Computed values

Within HSE06, Nb on Mg's site in MgZnO2 (Pmc21) (an ordered alloy) is found to have a distance from the Nb atom to its nearest neighbour, O (charge +3) of 1.85 Å, a displacement of the Nb atom from the lattice site (charge +3) of 0.05 Å, a distance from the Nb atom to its nearest neighbour, O (charge +2) of 1.91 Å, a displacement of the Nb atom from the lattice site (charge +2) of 0.21 Å, a distance from the Nb atom to its nearest neighbour, O (charge +1) of 1.91 Å and a displacement of the Nb atom from the lattice site (charge +1) of 0.25 Å.

Within LAK on r2SCAN geometries, Si-doped GaSb (F-43m, 5.5×10²⁰ cm⁻³, 3.12% of Ga sites substituted) (ordered doping with neutral centers, lattice parameters constrained to undoped r2SCAN+rVV10 values, excluding spin-orbit coupling) (remark: the same calculation in HSE06 missed its lab check) is found to have a computed change in the band gap on doping (between the host-like band edges) of -0.035 eV.

A C atom (bonded to 3 H and C) of intact adsorbed EtCOOH on fluorinated m-HfO₂(1̄11) at a coverage of 18.3 F atoms nm⁻² (at a coverage of 0.76/nm²) was studied in HSE06 ΔSCF on r2SCAN+rVV10 geometries (remark: its lab check passed, but had no case like this; the surface is metastable, as it has a lower form; a bond of the surface opens), where its core-level C 1s binding energy (from the vacuum level of the adsorbate-free surface, calibrated to one measured line) equals 291.03 eV.

Within rev-vdW-DF2, the band of the O-H stretch of weakly hydrogen-bonded OH bonded to In and Zn (one mode per cell) at the reacting site after the step O-H* + O-SiH2(NHtBu)* → (O)2SiH2* + tBuNH2 (earlier: SiH2(NHtBu)2 binds at O-H and loses NHtBu as tBuNH2) on a-InGaZnO₄ (6.9 OH/nm²) (lateral cell size 1.2 nm²) (remark: one small patch, and a learned potential made the glass; the product may have lower forms) is found to have a mean length of the stretching bonds of 0.981 Å.

Zn₂SnO₄ (P₄₁₂₂) doped to 1.5×10²¹ cm⁻³ with Ti on the Zn sublattice (6.25% of sites) (neutral dopants periodically arranged on sites of symmetry 2 with 6-fold oxygen coordination, undoped lattice constants from r2SCAN, SOC omitted) was studied in HSE06 on r2SCAN geometries (remark: not checked against measurements), where its shift of the valence band edge on doping (aligned at the host's cores) equals -0.090 eV, its spectral weight kept by the valence band edge equals 86 %, its share of the valence band edge on Ti equals 0.2 %, its shift of the conduction band edge on doping (aligned at the host's cores) equals -0.147 eV, its spectral weight kept by the conduction band edge equals 97 % and its share of the conduction band edge on Ti equals 1.6 %.

Within rev-vdW-DF2 on r2SCAN+rVV10 geometries, one N2 molecule in vitreous Nb₂O₅ (energetically preferred site in one glass model, centered 2.73 Å from the nearest atom of the unperturbed network, closest approach N–O at 2.66 Å) (remark: not checked against measurements; a learned potential made the glass) is found to have a solution energy (from the free gas, negative if bound) of 0.20 eV.

A P atom (bonded to 3 O and C) of intact adsorbed BuPO3H2 on am-SiO₂ with a surface F concentration of 4.1 at./nm² (at a coverage of 0.69/nm²) was studied in PBEsol ΔSCF on r2SCAN+rVV10 geometries (remark: its lab check passed, but had no case like this; one small patch, and a learned potential made the glass; the surface is metastable, as it has a lower form), where its core-level P 2p3/2 binding energy (from the vacuum level of the adsorbate-free surface, calibrated to one measured line) equals 140.56 eV.

Within RPBE, Zn diffusion along the (112̄2)[11̄00] symmetric tilt grain boundary in hcp Ru (remark: the same calculation in r2SCAN missed its lab check) is found to have an energy of the substitutional Zn above the most stable state of Zn there of 0.00 eV and an energy of the pair of substitutional Zn and a vacancy on Ru sites above the most stable state of Zn there of 1.97 eV.

Within DD-r2SCAN, a Ca(Ga)-V(O) pair in beta-Ga₂O₃ (C2/m) (Ga site: 4-fold O coordination, mean distance 1.84 Å, O site: 3-fold Ga coordination, mean distance 1.91 Å, net moment 1 μB (q = +2) and 0 μB (q = +1), metastable geometry for q = +1) (remark: the host also self-traps holes; such values missed their lab check) is found to have a vertical photoionization energy (hole release from charge +2) of 2.81 eV.

Within r2SCAN, Ta(Al) in w-AlN (spin state with total moment 0 μB for defect charge +2 and 1 μB for defect charge +1) (remark: such barriers missed their lab check, and real ones can be far lower) is found to have a Marcus capture barrier (electron capture at charge +2) of 0.49 eV, a classical capture barrier from the configuration-coordinate curves (hole capture at charge +1) of 1.42 eV and a Marcus capture barrier (hole capture at charge +1) of 1.33 eV.

the reaction CCHCHC* → 2 CHC* on Al/Ru-terminated RuAl(110) was studied in RPBE//rev-vdW-DF2 (remark: not checked against measurements), where its reaction energy (each species adsorbed separately) equals 0.55 eV.

Within HISS, Ge on Si's site next to a vacancy of C in 4H-SiC (P63mc) (on the hexagonal site of Si and the quasi-cubic site of C, net spin 1 μB at charge +1 and 0 μB at charge 0) (remark: a lower electronic state was found; such values missed their lab check) is found to have an emission width at 0 K (electron capture at charge +1) of 0.40 eV and an emission width at 0 K (hole capture at charge 0) of 0.44 eV.

Within r2SCAN, an O atom (bonded to 3 Ga; 3.13 Å from the defect) at an O vacancy (charge +2; the missing O was bonded to 3 Ga; nearest metals Ga at 2.1 Å, Ga at 2.4 Å, Ga at 3.0 Å, Ga at 3.1 Å and Ga at 3.6 Å) in a-In-Ga-O (cation ratio In:Ga = 1:5) (remark: such values missed their lab check; a learned potential made the glass; includes a lasting rearrangement of the glass) is found to have a quadrupole coupling C_Q of ¹⁷O of -5.53 MHz and a field-gradient asymmetry η of 0.77.

Within PBEsol (partly with r2SCAN force constants) + T-matrix and Boltzmann transport, interstitial N in zinc-blende BP (F-43m) (charge -1, no free-carrier scattering, 1e20 defects/cm³) (remark: the same calculation in r2SCAN missed its lab check on dopants that give free carriers; from a small supercell, whose images affect the defect strongly; rough, as an atom is too loosely held to be harmonic) is found to have a mean phonon-defect scattering rate (1.5 THz) of 0.071 ns⁻¹, a mean phonon-defect scattering rate (2 THz) of 26 ns⁻¹, a mean phonon-defect scattering rate (3 THz) of 0.88 ns⁻¹, a mean phonon-defect scattering rate (4 THz) of 2.7 ns⁻¹, a mean phonon-defect scattering rate (6 THz) of 57 ns⁻¹ and a mean phonon-defect scattering rate (8 THz) of 76 ns⁻¹.

Re(In) in cubic InP (F4̄3m) (charge-state-specific ground-state geometry) was studied in HSE06, where its isotropic principal value of the elastic dipole (positive if it expands the crystal) (charge +2, Fermi level at the valence band top) equals -2.9 eV.

Within r2SCAN, a Ge(Zr)-La(Zr) pair in monoclinic O₂Zr (charge-state-specific ground-state geometry) (remark: the pair may not be bound; not checked against measurements) is found to have a relaxation volume (charge -3, Fermi level at the valence band top) of 30.4 Å³, a relaxation volume (charge -3, Fermi level at the conduction band bottom) of 30.0 Å³, a slope of the formation energy with tensile biaxial strain in the (001) plane (charge -3, Fermi level at the valence band top) of -334 meV/% and a slope of the formation energy with tensile strain under uniaxial stress along [100] (charge -3, Fermi level at the valence band top) of -263 meV/%.

Within r2SCAN+rVV10, the etch reaction MgF2(s) + 2 Hdmae(g) → Mg(dmae)2(g) + 2 HF(g) (dmae = 2-dimethylaminoethoxide) of bulk MgF2 (P42/mnm) is found to have an overall reaction energy per atom removed of 4.20 eV.

Si/Ti-terminated Ti₅Si₃(0001) with adsorbed SiCl₂SiCl₃ was studied in rev-vdW-DF2 (remark: the program warned about an electronic state; some starts fell apart, so it may be short-lived), where its shortest bond from adsorbate Cl to surface Ti equals 2.54 Å, its shortest bond from adsorbate Si to surface Ti equals 2.59 Å, its longest Cl-Si bond length within the adsorbate equals 2.21 Å and its Si-Si bond length within the adsorbate equals 2.38 Å.

Within RPBE on r2SCAN geometries, Pd migration by the vacancy mechanism in RuTi (Pm-3m) (on Ru's site, paired with a vacancy of Ru) (remark: not checked against measurements) is found to have a solute-vacancy binding energy (positive if they attract) of 0.14 eV.

Within PBE0-D3(BJ)//ωB97X-D3(BJ), the gas-phase dissociative ionization e⁻ + BMe3(OMe2) → BMe3 + Me2O⁺ + 2 e⁻ (remark: not checked against measurements) is found to have a thermochemical threshold energy at 0 K of 9.71 eV.

The ligand transfer F* + Hhfac → hfac* + HF, which hands hfac to a top Al atom (originally bonded to 5 F) on alpha-AlF₃(112̄0) (lateral cell area of 1.39 nm²) was studied in ωB97M-V//r2SCAN+rVV10 (remark: r2SCAN+rVV10 missed its lab check on barriers), where its activation barrier (from the adsorbed state) equals 1.34 eV, its transition-state energy (relative to the separated reactants) equals -0.53 eV and its reverse barrier (from the adsorbed products) equals 0.33 eV.

Within rev-vdW-DF2//r2SCAN+rVV10, the removal of one surface atom as WO2Br2(g) on initially bare monoclinic WO3(001), after replacing 3.7 O per nm² by 2 Br each (1.08 nm² cell) (remark: not checked against measurements; an upper bound) is found to have a removal energy (at the easiest site found, with any ligands taken from the surface) of 3.56 eV.

the reactant complex (RC) of the protolysis Al(OH)₂F(g) + H₂O(g) → Al(OH)₃(g) + HF(g) (spin singlet) was studied in ωB97M-V//ωB97X-D3(BJ) (remark: not checked against measurements), where its enthalpy at 298 K relative to the separated reactants equals -99.8 kJ/mol.

Within r2SCAN+rVV10 with HSE06 band edges + a hydrogenic model with r2SCAN's band mass, Ru(Bi) in BiSbTe₃ (P2/m) (ordered alloy, under the most favorable growth conditions for the defect, Δμ_Ru = -0.92 eV and Δμ_Bi = -0.44 eV relative to the elemental phases) (remark: an unsure finite-size correction; not checked against measurements) is found to have a formation energy with Fermi level at valence band top (charge 0) of 1.77 eV.